Calculated properties

dimerized Si(100)-(2×1) with one terminal Si-F bond per dimer atom, etch step (*Si)2(*SiF)Si• + CH2F2(g) → (*Si)2(*SiF)SiF + CH2F(g) (the dangling bond taking F from CH2F2), lateral cell size: 1.18 nm² / r²SCAN+rVV10 / Si-F distance at the transition state (a bond that the reaction forms) 1.90 Å / scissile F–C bond length in the transition structure 1.69 Å / lower bound on the imaginary frequency of the transition state 668 1/cm
α-cristobalite SiO2(101) with 4.9 single Si-OH groups per nm², etch step (*O)3Si(OH) + HF(g) + H2O(g) → (*O)2SiF(OH) + *OH + H2O(g) (HF breaking the Si-O back bond, with H2O as the proton's relay), in-plane supercell area: 1.63 nm2 / r²SCAN+rVV10 / r(Si-F) at the TS, bond formed 1.72 Å / O-H distance at the transition state (a bond that the reaction forms, shorter of two) 0.98 Å / O-H distance at the transition state (a bond that the reaction forms, longer of two) 1.37 Å / r(F-H) at the TS, bond broken 1.74 Å / r(O-H) at the TS, bond broken 1.10 Å / r(Si-O) at the TS, bond broken 1.77 Å
Si0.5Ge0.5(100)-(2×1), with one H on each dimer atom, etch step (*Ge)(*GeH)(*Si)SiH + HF(g) → (*Ge)(*GeH)(*Si)SiF + H2(g) (HF replacing H), at a site where one Si atom starts bonded to H at 1.49, Si at 2.36, Ge at 2.40, Ge at 2.45 Å, 1.22 nm² cell / r²SCAN+rVV10 (remark: one random arrangement of the alloy) / r(Si-F) at the TS, bond formed 2.02 Å / H-H distance at the transition state (a bond that the reaction forms) 0.94 Å / r(F-H) at the TS, bond broken 1.26 Å / r(Si-H) at the TS, bond broken 1.71 Å / lower bound on the imaginary frequency of the transition state 993 1/cm
NH2/NH-terminated β-Si3N4(0001) (6.0 NH2/nm², 6.0 NH/nm²), etch step (*N)2(*NH)SiCl + HF(g) → (*N)2(*NH)SiF + HCl(g) (HF replacing Cl), lateral cell size: 1.50 nm² / r²SCAN+rVV10 / Si-F distance at the transition state (a bond that the reaction forms) 2.70 Å / Cl-H distance at the transition state (a bond that the reaction forms) 1.79 Å / scissile F–H bond length in the transition structure 1.00 Å / scissile Si–Cl bond length in the transition structure 3.61 Å